* CaRh6Ge4 (space group P-6m2): r²SCAN calcium electric field gradient (V_zz) -1.27 ×10²¹ V/m², Ca quadrupolar asymmetry parameter η_Q 0.00, size of the Ca NMR quadrupolar coupling C_Q 1.26 MHz, highest ν_NQR(Ca) 0.269 MHz
* CsKC4N6 (space group C2/c, #15): r²SCAN cesium electric field gradient (V_zz) -6.92 ×10²¹ V/m², Cs quadrupolar asymmetry parameter η_Q 0.52, size of the Cs NMR quadrupolar coupling C_Q 0.574 MHz, highest ν_NQR(Cs) 0.119 MHz, potassium electric field gradient (V_zz) -0.90 ×10²¹ V/m², K quadrupolar asymmetry parameter η_Q 0.99
* Y2SnN (space group R-3m, #166): r²SCAN yttrium electric field gradient (V_zz) 1.16 ×10²¹ V/m², Y quadrupolar asymmetry parameter η_Q 0.00, tin electric field gradient (V_zz) -36.3 ×10²¹ V/m², Sn quadrupolar asymmetry parameter η_Q 0.00, nitrogen electric field gradient (V_zz) 0.10 ×10²¹ V/m², N quadrupolar asymmetry parameter η_Q 0.00
* YRuPdGe2 (space group I-4m2, #119): r²SCAN yttrium electric field gradient (V_zz) -3.10 ×10²¹ V/m², Y quadrupolar asymmetry parameter η_Q 0.00, ruthenium electric field gradient (V_zz) -3.85 ×10²¹ V/m², Ru quadrupolar asymmetry parameter η_Q 0.00, size of the Ru NMR quadrupolar coupling C_Q 42.9 MHz, highest ν_NQR(Ru) 12.9 MHz
* SrCa3Ni8 (space group R3m): r²SCAN strontium electric field gradient (V_zz) -0.22 ×10²¹ V/m², Sr quadrupolar asymmetry parameter η_Q 0.00, size of the Sr NMR quadrupolar coupling C_Q 1.63 MHz, highest ν_NQR(Sr) 0.272 MHz
* Sr8CaCu4Re3O24 (space group Pm-3m, #221): r2SCAN+U strontium electric field gradient (V_zz) -1.56 ×10²¹ V/m², Sr quadrupolar asymmetry parameter η_Q 0.00, size of the Sr NMR quadrupolar coupling C_Q 11.5 MHz, highest ν_NQR(Sr) 1.92 MHz, calcium electric field gradient (V_zz) 0.00 ×10²¹ V/m², rhenium electric field gradient (V_zz) -21.6 ×10²¹ V/m²
* Cs2Rb3OsO6 (space group C2/m): r²SCAN cesium electric field gradient (V_zz) 20.7 ×10²¹ V/m², Cs quadrupolar asymmetry parameter η_Q 0.11, size of the Cs NMR quadrupolar coupling C_Q 1.72 MHz, highest ν_NQR(Cs) 0.367 MHz
* Mg2CuAu5 (space group Pbam, #55): r²SCAN magnesium electric field gradient (V_zz) -0.13 ×10²¹ V/m², Mg quadrupolar asymmetry parameter η_Q 0.91, size of the Mg NMR quadrupolar coupling C_Q 0.636 MHz, highest ν_NQR(Mg) 0.171 MHz, copper electric field gradient (V_zz) 1.65 ×10²¹ V/m², Cu quadrupolar asymmetry parameter η_Q 0.24
* Cs2IBr7 (space group I4/mmm): r2SCAN+rVV10 cesium electric field gradient (V_zz) 0.32 ×10²¹ V/m², Cs quadrupolar asymmetry parameter η_Q 0.00, size of the Cs NMR quadrupolar coupling C_Q 0.026 MHz, highest ν_NQR(Cs) 0.006 MHz, iodine electric field gradient (V_zz) -137 ×10²¹ V/m², I quadrupolar asymmetry parameter η_Q 0.00
* Rb3SbO3Se (space group R3c, #161): r2SCAN+rVV10 rubidium electric field gradient (V_zz) 6.63 ×10²¹ V/m², Rb quadrupolar asymmetry parameter η_Q 0.90, size of the Rb NMR quadrupolar coupling C_Q 21.4 MHz, highest ν_NQR(Rb) 12.0 MHz, antimony electric field gradient (V_zz) 6.89 ×10²¹ V/m², Sb quadrupolar asymmetry parameter η_Q 0.00
* Sc3Co (space group Immm, #71): r²SCAN cobalt electric field gradient (V_zz) -6.00 ×10²¹ V/m², Co quadrupolar asymmetry parameter η_Q 0.40, size of the Co NMR quadrupolar coupling C_Q 61.0 MHz, highest ν_NQR(Co) 12.8 MHz
* NaTaS2 (space group P63/mmc, #194): r²SCAN sodium electric field gradient (V_zz) -0.98 ×10²¹ V/m², Na quadrupolar asymmetry parameter η_Q 0.00, size of the Na NMR quadrupolar coupling C_Q 2.48 MHz, highest ν_NQR(Na) 1.24 MHz, tantalum electric field gradient (V_zz) -7.70 ×10²¹ V/m², Ta quadrupolar asymmetry parameter η_Q 0.00